Calculated properties

We ran r2SCAN with semicore states on a Ga atom (bonded to 4 O at 1.80 to 1.86 Å) in amorphous Ga2O3 (defect-free, quenched sample 5) (remark: such values missed their lab check; a learned potential made the glass) and found that its quadrupole coupling C_Q of ⁷¹Ga is 13.7 MHz.
When I substituting for one Ni atom in the outermost layer of the ferromagnetic Ni(100) surface (structural relaxation displaces iodine from the site) is calculated with r2SCAN+rVV10 on rescaled rev-vdW-DF2 geometries (remark: the same calculation in rev-vdW-DF2 missed its lab check on pure metals; metastable, as the impurity lies lower away from the site), the substitution energy (I taken from gaseous HI minus ½ H2, Ni returned to ferromagnetic solid Ni) is -2.02 eV and the segregation energy (from the like site 5.2 Å deep, negative if this site is favored) is -4.63 eV.
We ran r2SCAN ΔSCF on Rh on Zr's site in monoclinic ZrO2 (space group P21/c) (charge -3, atom: Rh with 4 O at 1.99 to 2.09 Å and 1 Zr at 2.72 Å, part of the defect) (remark: such values missed their lab check, which had only other elements) and found that its core-level Rh 3d binding-energy shift (relative to Rh on Zr's site at charge -1) is -3.06 eV, its initial-state part of the Rh 3d shift (relative to Rh on Zr's site at charge -1) is -2.78 eV and its final-state (screening) part of the Rh 3d shift (relative to Rh on Zr's site at charge -1) is -0.28 eV.
When the gas-phase dissociative electron attachment e⁻ + P(SiMe3)Cl2 → PCl2 + SiMe3⁻ is calculated with CCSD(T)//ωB97X-D3(BJ) (remark: not checked against measurements), the thermochemical threshold energy at 0 K is 2.02 eV.